Compound  Symmetry  Case  Functional  Remark  Result
O-vacancy–2F complex near the interface of a Si4O5N2 overlayer on Si(001)  -  in the amorphous Si4O5N2, 1.5 Å away from interface 1  HSE06  one site in one model  total spin magnetization in charge state 0 0.00 μB
single W adatom on Al(111) with 0.25 ML Ta substituted into the top layer  -  -  transition-state theory on RPBE with r²SCAN+rVV10's prefactor  not checked against measurements; the adatom is metastable, as it's lower once it enters or rearranges the surface; the added element's arrangement is assumed  jump rate per path along the easiest diffusion direction at 25 °C 0.00034 s⁻¹; jump rate per path along the easiest diffusion direction at 100 °C 0.54 s⁻¹; jump rate per path along the easiest diffusion direction at 250 °C 2400 s⁻¹; jump rate per path along the easiest diffusion direction at 400 °C 260000 s⁻¹
(10-11)-oriented LiNbO3 surface  R3c  LiNbO3-type structure, 16.9 Å slab relaxed in a 1×1 surface cell, corrugated cut interlocking by 0.60 Å, O-terminated on both faces, on one face, O atom 0.39 Å below the outermost atom  r²SCAN  may depend on the slab's thickness; the slab may have begun to change phase, so it may depend on the thickness  vertical shift from the bulk lattice site (positive towards the vacuum) 0.19 Å; lateral atomic relaxation from the bulk-truncated position 1.15 Å; q_Bader -1.25 e; minimum O-Li distance 1.803 Å
amorphous In-Ga-Zn oxide (In:Ga:Zn = 3:2:1)  -  O atom (neighbours Ga at 1.86 Å (which has 4 O), Zn at 1.99 Å (4 O), In at 2.04 Å (4 O)), defect-free, quenched sample 5, 1 eV broadening, energy scale calibrated to ZnO's measured peak  r²SCAN with a full core hole  such values missed their lab check; a learned potential made the glass  O K-edge absorption threshold (taken at a cross-section of 0.25 Mb) 531.16 eV; E_centroid (O K-edge XAS, 528–548 eV) 538.73 eV; position of the 1st of 4 absorption peaks at the O K edge 534.9 eV; O K-edge photoabsorption peak location (no. 2 of 4) 538.0 eV; oxygen K-edge NEXAFS peak position (3rd peak out of 4) 544.3 eV; O K-edge XAS peak position (4th of 4 peaks) 546.7 eV
the Ti vacancy on Si/Ti-terminated C54 TiSi2(100)  -  ideal cut, with a the shortest axis and c the longest  r²SCAN + transition-state theory with r²SCAN vibrations  this method missed its lab check on pure metals' adatoms; a lower path may exist; may depend on the cell's size; may not be converged with the cell's size; this ideal face wouldn't be stable in equilibrium  log10 D of the defect itself, not weighted by its concentration, in cm²/s at 300 °C along [0-11] -9.2
α-cristobalite SiO2(101) with 4.9 single silanols per nm²  -  C atom (in C3H9O2Si; bonded to 3 H and Si) of the adsorbed product of the step O-H* + SiMe(OMe)3 → O-SiMe(OMe)2* + MeOH, coverage 0.61 per nm²  r²SCAN ΔSCF on r²SCAN+rVV10 geometries  not checked against measurements; the product may have lower forms  core-level C 1s binding-energy shift (relative to C bonded to 3 H and Si in gaseous SiMe(OMe)3) 0.50 eV; initial-state part of the C 1s shift (relative to C bonded to 3 H and Si in gaseous SiMe(OMe)3) 1.04 eV; final-state (screening) part of the C 1s shift (relative to C bonded to 3 H and Si in gaseous SiMe(OMe)3) -0.54 eV
pristine GaN(10-10)  -  surface N atom (bonded to 3 Ga, and to Ga of the adsorbate; level with the adsorbate-free surface's top heavy atom) beside intact adsorbed GaMe3, areal coverage of 1.01 per square nanometer  PBEsol ΔSCF on r²SCAN+rVV10 geometries  its lab check passed, but had no case like this; at best metastable, as a reacted form is lower  binding energy Eb of the nitrogen 1s level with respect to the vacuum level of the surface without adsorbates (calibrated to one measured line) 401.90 eV; binding energy offset of the nitrogen 1s photoemission peak from the substrate's own peak -0.18 eV
indium gallium oxide (amorphous, 2 In per 1 Ga)  -  O atom (neighbours Ga at 1.85 Å (which has 4 O), In at 2.19 Å (5 O), In at 2.20 Å (6 O), In at 2.39 Å (6 O); 2.52 Å from the defect) at an O vacancy (charge +2; the missing O was bonded to 3 In; nearest metals In at 1.8 Å, In at 2.1 Å, In at 2.5 Å, In at 3.3 Å and Ga at 3.3 Å)  r²SCAN  such values missed their lab check; a learned potential made the glass; includes a lasting rearrangement of the glass; the sign means little, as η is near 1  nuclear quadrupole coupling constant C_Q of ¹⁷O -2.75 MHz; EFG asymmetry parameter η 0.92
clean Cu(111) surface  -  one impact of a neutral 35 eV Ar atom, incidence: normal, impact parameters: 0.71 Å and 1.90 Å (two first-layer Cu atoms), slab temperature: 0 K, depth origin: topmost host atom, positive downward  r²SCAN molecular dynamics  one trajectory, not a mean  potential energy gained by the system at time 536.9 fs 6.79 eV
the transition state of the gas-phase abstraction SiCl(CH3)3 + CH3 → SiCl(CH2)(CH3)2 + CH4  -  doublet path  ωB97X-D3(BJ)  -  imaginary frequency magnitude 1814 cm⁻¹; Hirshfeld fragment charge (first reactant) 0.00 e; net unpaired spin population on the atoms from the first reactant 0.49
4H-SiC  -  complex of Al on the Si site and a C vacancy, minimum-energy configuration at every charge state  HSE06  the spin is unsure; not checked against measurements  (0/-1) defect level above the top of the valence band 2.43 eV; ∂(ε(0/-1) − E_VBM)/∂P -4 meV/GPa; d[EC − ε(0/-1)]/dP 6 meV/GPa
Ti  P63/mmc  Ni diffusing interstitially  r²SCAN  -  m_Ni, lowest-energy state 0 μB; relaxation volume Ω_rel of the lowest-energy state 13.7 Å3; shortest Ni–Ti interatomic distance in the most stable configuration 2.17 Å
wet etching of the Si-N bond in SiF2-NH of the ring cluster SiF2NH(SiH2NH)3 (silicon nitride model) by HF and H3O⁺  -  microsolvated by 3 additional H2O, c(preassociated etchant) = 1 mol/L, associative path  ωB97M-V/C-PCM//B3LYP-D4  this method missed its lab check; no saddle was found, so a constrained structure stands in for it  ΔG‡ for Si-N bond cleavage via TS3 measured from the separated reactants at 25 °C -10.9 kJ/mol
2×1-reconstructed Ge(001), otherwise H-terminated  -  reaction I* + H* → HI(g) (recombinative desorption) at the two atoms of one dimer (Ge-I and Sn-H), 2.56 nm² surface cell  r²SCAN+rVV10  not checked against measurements  E_rxn to fully separated products 2.06 eV; reaction energy to the adsorbed products, before desorption 1.58 eV; desorption energy of the volatile product 0.47 eV
amorphous Ga-Zn oxide (Ga:Zn = 1:1)  -  O atom (bonded to 4 Zn; 3.12 Å from the defect) at interstitial H (charge +1; as a hydroxyl; nearest metals Zn at 2.3 Å, Zn at 2.3 Å, Ga at 2.4 Å, Zn at 2.5 Å and Ga at 3.0 Å)  r²SCAN  not checked against measurements; a learned potential made the glass; without the cell's charged background, about 0.2 eV higher per unit of positive charge; with the core hole its sign may differ  O 1s binding energy shift in the initial-state approximation, relative to the O mean in the pristine film 0.34 eV; O 1s binding energy shift without final-state effects, relative to the same atom in the absence of the defect 0.20 eV
hexagonal La2O3  P-3m1  vanadium on the La site, charge +1, spin 1/2, about Cs symmetry, nucleus: V with 4 O at 1.77 to 1.86 Å, part of the defect and with the most spin  r²SCAN on HSE06 geometries  not checked against measurements  CQ(⁵¹V) 7.07 MHz
the reaction CHCH(CH)O* → CHCHO* + CH* on Rh(100)  -  -  r²SCAN+rVV10//rev-vdW-DF2  the same calculation in rev-vdW-DF2 missed its lab check  reaction barrier measured from the adsorbed reactant 0.45 eV
amorphous In-Ga-Zn oxide (In:Ga:Zn = 1:4:1)  -  O atom (of a hydroxyl; neighbours Ga at 1.91 Å (which has 5 O), In at 2.22 Å (5 O), Ga at 2.30 Å (5 O); H at 1.022 Å; 1.02 Å from the defect) at interstitial H (charge +1; as a hydroxyl; nearest metals Ga at 2.3 Å, In at 2.5 Å, In at 2.5 Å, Ga at 2.6 Å and Ga at 2.8 Å), 1 eV broadening, energy scale calibrated to ZnO's measured peak  LAK with a full core hole on r²SCAN geometries  such values missed their lab check; a learned potential made the glass  O K-edge absorption threshold (taken at a cross-section of 0.25 Mb) 533.76 eV; E_centroid (O K-edge XAS, 528–548 eV) 539.53 eV; position of the 1st of 2 absorption peaks at the O K edge 535.4 eV; O K-edge photoabsorption peak location (no. 2 of 2) 539.8 eV
elementary step CH3OH* + Cl* ⟶ CH3O* + HCl* on Cl-precovered Mo(110) at 5.3 Cl per nm²  -  surface cell area 1.12 nm²  r²SCAN+rVV10//rev-vdW-DF2  the same calculation in rev-vdW-DF2 missed its lab check on clean surfaces' barriers; the layer rearranges into a higher form than its reference, and a lower one may exist  E_act vs. separately adsorbed reactants 1.00 eV
rearranged form of amorphous Al2O3 with F  -  recoil ejection of F from the surface, kick along the outward normal to the F atom, which has 1 F-Al bond to the surface and is outermost, 1.11 nm² cell at 0 K, one trajectory after a recoil of 8.471 eV  r²SCAN molecular dynamics  a learned potential made the glass  elevation of F relative to its starting height at an elapsed time of 6 fs 0.54 Å; elevation of F relative to its starting height at an elapsed time of 12.91 fs 1.07 Å; elevation of F relative to its starting height at an elapsed time of 19.71 fs 1.50 Å; elevation of F relative to its starting height at an elapsed time of 29.48 fs 2.02 Å; elevation of F relative to its starting height at an elapsed time of 41.2 fs 2.53 Å; elevation of F relative to its starting height at an elapsed time of 54.76 fs 3.02 Å
the sublimation 1/2 Er2(OtBu)2(C5H5)4(s) → ErC14H19O(g)  -  molecular crystal, space group P21/c, 2 formula units per primitive cell  r²SCAN-D4//rev-vdW-DF2  the same calculation in rev-vdW-DF2 missed its lab check on differences between like compounds  magnitude of the static lattice energy (vibrations neglected) 172.9 kJ/mol; enthalpy change on sublimation at 298 K 163.5 kJ/mol
zinc-blende GaP  -  complex of N on the P site and a Ga vacancy, minimum-energy configuration at every charge state  r²SCAN  not checked against measurements  charge-state -1 relaxation volume, Fermi level pinned to the valence band edge -22.6 Å3; defect relaxation volume in charge state -1 at EF = E_CBM -19.6 Å3; rate of change of the formation energy with equibiaxial tensile strain in (001), charge -1, Fermi level at the top of the valence band 142 meV/%; dE_f/dε for uniaxial stress ∥ [110] (ε > 0 in tension, q = -1, EF = E_VBM, min. over orientations) 22 meV/%; upper limit over orientations of the formation energy vs. tensile strain slope, uniaxial stress along [110], charge -1, Fermi energy at the valence band edge 118 meV/%
the reaction SiH3CH3* → SiH2CH3* + H* on Si-terminated NbSi2(10-12) precovered with 13.7 Si per nm²  -  1.53 nm² cell  harmonic transition-state theory on r²SCAN+rVV10//rev-vdW-DF2  the same calculation in rev-vdW-DF2 missed its lab check on clean surfaces' barriers; the layer has a lower arrangement that the search missed  log10 of the forward rate constant in s⁻¹ at 200 °C 5.6; log10 of the forward rate constant in s⁻¹ at 300 °C 6.6; log10 of the forward rate constant in s⁻¹ at 400 °C 7.4; log10 of the backward rate constant in site⁻¹ s⁻¹ at 300 °C and unit coverages -1.4; log10 of the reaction probability per gas-surface collision at 300 °C -5.1
Ta5N6  P63/mcm  F diffusing interstitially, along the fastest direction [001], p(F2) = 1 bar, assuming a dilute solution and no compound formation  r²SCAN + harmonic transition-state theory  not checked against measurements; the real crystal is probably full of vacancies, unlike this ideal one; one saddle of the network is mostly a move of host atoms, with an assumed prefactor; beyond the dilute limit, so only a formal value  base-10 logarithm of the permeability in atoms per meter per second at 100 °C -11.9